Computed values

crystal & symmetry & method & result \\
\hline
C19H14BrNO5 & P21 & r2SCAN+rVV10 & average atomic basin volume of carbon from Bader analysis 9.4 Å^3; average atomic basin volume of hydrogen from Bader analysis 6.3 Å^3; average atomic basin volume of oxygen from Bader analysis 16.2 Å^3; average atomic basin volume of nitrogen from Bader analysis 6.1 Å^3; average atomic basin volume of bromine from Bader analysis 38.2 Å^3 \\
Tm2Ni2Sn & P4/mbm & r²SCAN & plasma energy 4.23 eV; Fermi-surface rms average of v$_F$ 4.88 ×10⁵ m/s; ρλ 14.6 ×10⁻¹⁶ Ω m²; minimum plasma frequency 3.38 eV; largest intraband plasma frequency 5.57 eV; ρ$_{0λ}$ along the best axis 9.55 ×10⁻¹⁶ Ω m² \\